Calculated properties

Crystal & Symmetry & measured & Functional & D$_{calc}$ [g/cm^3] & Formation energy with respect to competing phases [meV atom⁻¹] & Crystal binding energy relative to isolated atoms [eV atom⁻¹] \\
\hline
Sr3OI3Br & P-1 & - & r2SCAN+rVV10 & 4.49 & 59 & 4.11 \\
SrHgGeSe4 & Ama2 & density = 5.814 g/cm³ (orthorhombic, 153 K, calculated from the unit cell) & r2SCAN+rVV10 & 5.78 & -13 & 3.42 \\